intermetallic Mg5TiSn2 [C222] / PBEsol+SOC / density of states within about 0.2 eV of the Fermi level: 0.610 states/eV per atom / largest spin moment on one atom: 0.777 μB / largest orbital moment on one atom, in size: 0.023 μB
AlAu4Ca2GaMg2 [C222], -1.5% biaxial strain in the (010) plane / SCAN (remark: doubtful) / density of states within about 0.2 eV of the Fermi level: 0.399 states/eV per atom
LaRh2B2C [I4/mmm] / DFT-LDA / density of states within about 0.2 eV of the Fermi level: 0.383 states/eV per atom
GeIn2Te4 [R-3m] / DFT-LDA / density of states within about 0.2 eV of the Fermi level: 0.263 states/eV per atom / shear modulus (Hill average): 15.20 GPa / Young's modulus (Hill average): 40.10 GPa / elastic constant C11: 77.59 GPa / elastic constant C12: 30.83 GPa / elastic constant C13: 26.26 GPa
intermetallic Y3Ru2In [P4/mmm], +2% biaxial strain in the (110) plane, other dimensions held / WC / density of states within about 0.2 eV of the Fermi level: 0.563 states/eV per atom
LaAu2Sn2 [I4/mmm] / WC / density of states within about 0.2 eV of the Fermi level: 0.329 states/eV per atom
intermetallic Pt5Au [P4/mmm] / HSE12 / density of states within about 0.2 eV of the Fermi level: 0.543 states/eV per atom
Ag2ZnPbTe4 [I-42m] / TM / density of states within about 0.2 eV of the Fermi level: 0.347 states/eV per atom
intermetallic Pt4Cu [I4/mmm] / r2SCAN meta-GGA / density of states within about 0.2 eV of the Fermi level: 1.473 states/eV per atom
intermetallic Sc2HfCu [P4/mmm] / vdW-DF3-opt2 / density of states within about 0.2 eV of the Fermi level: 1.031 states/eV per atom / mean Fermi velocity: 2.769 10⁵ m/s
C3GeSi4 [P-43m] / optB88-vdW / density of states within about 0.2 eV of the Fermi level: 0.104 states/eV per atom
intermetallic CoNi2CuAl4 [Pmmm] / DFT-LDA / density of states within about 0.2 eV of the Fermi level: 0.470 states/eV per atom